{"formula": "barium tungstate", "sg": "No. 11", "xc": "r²SCAN", "elastic constant C46 [GPa]": 5.8}
{"formula": "Ag1 Au5", "sg": "No. 65", "xc": "r²SCAN", "Ag 4d orbital occupancy per atom": 9.9, "occupied Ag 4d band center relative to the Fermi level [eV]": -4.58, "Au 5d orbital occupancy per atom": 9.8, "occupied Au 5d band center relative to the Fermi level [eV]": -4.29}
{"formula": "Pt3 Sb5 Sn1", "sg": "No. 10", "xc": "r²SCAN", "Fermi-level DOS including spin-orbit effects [per eV per atom]": 0.21}
{"formula": "Nb1 Pt1 Ru1 Zn1", "sg": "No. 119", "xc": "r²SCAN", "bulk modulus [GPa]": 233}
{"formula": "Na2 Pb3 S6 Zr1", "sg": "No. 12", "xc": "r²SCAN", "mean atomic volume [A^3/atom]": 24.0}
{"formula": "RbGdCdS3", "sg": "Cmcm", "xc": "r2SCAN+rVV10", "average QTAIM atomic volume of Rb [Å^3]": 28.2, "average QTAIM atomic volume of Gd [Å^3]": 16.7, "average QTAIM atomic volume of Cd [Å^3]": 18.6, "average QTAIM atomic volume of S [Å^3]": 32.9}
{"formula": "Sb16Te3", "sg": "R-3m", "xc": "r2SCAN+rVV10", "DOS at EF [per eV per atom]": 0.049}
{"formula": "Hf3 Ni4 Sc1", "sg": "No. 6", "xc": "r²SCAN", "reflectance (λ = 450 nm) [%]": 49, "reflectance (λ = 550 nm) [%]": 55, "reflectance (λ = 633 nm) [%]": 55, "reflectance (λ = 650 nm) [%]": 54}
{"formula": "Au1 Sr2 Zn3", "sg": "No. 69", "xc": "r²SCAN", "DOS at EF [per eV per atom]": 0.59}
{"formula": "Al9 La1 Y2", "sg": "No. 166", "xc": "r²SCAN", "DOS at EF [per eV per atom]": 0.44}
{"formula": "BaCoP", "sg": "P21/c", "xc": "r²SCAN", "average QTAIM atomic volume of Ba [Å^3]": 27.9, "average QTAIM atomic volume of Co [Å^3]": 16.6, "average QTAIM atomic volume of P [Å^3]": 26.1}
{"formula": "AgGaAl14", "sg": "Amm2", "xc": "r²SCAN", "Al 3p orbital occupancy per atom": 2.1, "occupied Al 3p band center relative to the Fermi level [eV]": -4.58}